Computed values

At the mBEEF level, MgNb$_2$Ni$_3$ (P4/mmm) (lattice fixed to that of MgNb$_2$Ir$_3$) shows a density of electronic states g(E) within roughly 0.2 eV on either side of the Fermi level of 1.008 states/eV per atom.
According to DFT (PBEsol), A15 Nb$_3$Sn (Pm$\bar{3}$n) (uniaxial strain ε = -1.6% along [001]) has a density of electronic states g(E) within roughly 0.2 eV on either side of the Fermi level of 1.310 states/eV per atom, an E(ε) − E(0) of 0.045 meV/atom and a σ (uniaxial, tension positive) of -2.345 GPa.
According to DFT-LDA, SrHg$_3$Ga (I4mm) (uniaxial strain ε = +1.5% along [100]) has a density of electronic states g(E) within roughly 0.2 eV on either side of the Fermi level of 0.380 states/eV per atom, an E(ε) − E(0) of 0.911 meV/atom and a σ (uniaxial, tension positive) of 0.951 GPa.
According to HSE06 hybrid DFT, NbAuB (P-62m) has a density of electronic states g(E) within roughly 0.2 eV on either side of the Fermi level of 0.554 states/eV per atom.
According to r2SCAN meta-GGA, Zn$_7$P (Fm$\bar{3}$m) has a density of electronic states g(E) within roughly 0.2 eV on either side of the Fermi level of 0.296 states/eV per atom.
According to DFT (PBEsol), NaRhF6 (R-3) (-0.8% biaxial strain in the (0001) plane) has a density of electronic states g(E) within roughly 0.2 eV on either side of the Fermi level of 0.913 states/eV per atom, a near-E$_F$ spin polarization of -100 %, a highest spin magnetic moment among all atomic sites of 1.032 Bohr magnetons, an E(ε) − E(0) of -0.012 meV/atom and an average in-plane normal stress (+ tensile, − compressive) of -0.048 GPa.
According to WC, ZrGaAl$_2$ (I4/mmm) (at 10 gigapascals) has a density of electronic states g(E) within roughly 0.2 eV on either side of the Fermi level of 0.301 states/eV per atom and an average band velocity magnitude at E$_F$ of 6.710 10⁵ m/s.
According to HSE06 hybrid DFT, V$_2$Ti$_2$CN (Pm) has a density of electronic states g(E) within roughly 0.2 eV on either side of the Fermi level of 0.343 states/eV per atom.
According to rev-vdW-DF2, BaPtInSn2 (Imm2) (+0.8% biaxial strain in the (001) plane) has a density of electronic states g(E) within roughly 0.2 eV on either side of the Fermi level of 0.434 states/eV per atom, an E(ε) − E(0) of 0.905 meV/atom and an average in-plane normal stress (+ tensile, − compressive) of 0.594 GPa.
According to DFT-LDA, Bi-I ((11$\bar{2}$0) in-plane biaxial strain of +1.6%) has a density of electronic states g(E) within roughly 0.2 eV on either side of the Fermi level of 0.094 states/eV per atom.
According to WC, Hf$_2$InC MAX phase (P6$_3$/mmc) has a density of electronic states g(E) within roughly 0.2 eV on either side of the Fermi level of 0.247 states/eV per atom.
According to r2SCAN+SOC, SrLi$_2$PtPb (I4mm) has a density of electronic states g(E) within roughly 0.2 eV on either side of the Fermi level of 0.393 states/eV per atom.
At the r2SCAN meta-GGA level, BaPdGeSi2 (I4mm) shows a density of electronic states g(E) within roughly 0.2 eV on either side of the Fermi level of 0.337 states/eV per atom.
At the TM level, BaAu (P6$_3$/mmc) (lattice fixed to that of BaIr) shows a density of electronic states g(E) within roughly 0.2 eV on either side of the Fermi level of 0.765 states/eV per atom and an average band velocity magnitude at E$_F$ of 4.046 10⁵ m/s.
At the r2SCAN-L level, HfZrGeN (P-6m2) shows a density of electronic states g(E) within roughly 0.2 eV on either side of the Fermi level of 0.391 states/eV per atom.
At the HSE06 hybrid DFT level, MoPt$_2$Se$_4$Te$_2$ (C2/m) shows a density of electronic states g(E) within roughly 0.2 eV on either side of the Fermi level of 0.222 states/eV per atom, a near-E$_F$ spin polarization of 30.42 % and a highest spin magnetic moment among all atomic sites of 2.207 Bohr magnetons.
According to r2SCAN+SOC, TiRu$_4$Pt (F$\bar{4}$3m) has a density of electronic states g(E) within roughly 0.2 eV on either side of the Fermi level of 1.581 states/eV per atom.
According to DFT (PBEsol), MgPd3Co2 (P-3m1) has a density of electronic states g(E) within roughly 0.2 eV on either side of the Fermi level of 1.212 states/eV per atom, a near-E$_F$ spin polarization of -80.61 % and a highest spin magnetic moment among all atomic sites of 1.919 Bohr magnetons.
According to DFT-LDA, ScZrP$_2$ (R$\bar{3}$m) has a density of electronic states g(E) within roughly 0.2 eV on either side of the Fermi level of 0.374 states/eV per atom and an average band velocity magnitude at E$_F$ of 6.352 10⁵ m/s.
According to r2SCAN meta-GGA, CdPtSn$_2$O$_6$ (Cmmm) (uniaxial strain ε = +0.75% along [001]) has a density of electronic states g(E) within roughly 0.2 eV on either side of the Fermi level of 0.061 states/eV per atom, an E(ε) − E(0) of 0.526 meV/atom and a σ (uniaxial, tension positive) of 1.788 GPa.
At the LDA (VWN) level, YPtGe (P63mc) shows a density of electronic states g(E) within roughly 0.2 eV on either side of the Fermi level of 0.526 states/eV per atom.
At the HSE06 hybrid DFT level, In$_3$Au$_4$Zn (P4/mmm) (lattice fixed to that of Mg$_3$Au$_4$Zn) shows a density of electronic states g(E) within roughly 0.2 eV on either side of the Fermi level of 0.272 states/eV per atom.
According to vdW-DF-cx+U, EuAgBi (P6$_3$mc) has a density of electronic states g(E) within roughly 0.2 eV on either side of the Fermi level of 0.070 states/eV per atom, a near-E$_F$ spin polarization of 59.80 % and a highest spin magnetic moment among all atomic sites of 6.752 Bohr magnetons.
At the r2SCAN+rVV10+SOC level, TaRhAu2 (P4/mmm) shows a density of electronic states g(E) within roughly 0.2 eV on either side of the Fermi level of 1.054 states/eV per atom and an average band velocity magnitude at E$_F$ of 2.726 10⁵ m/s.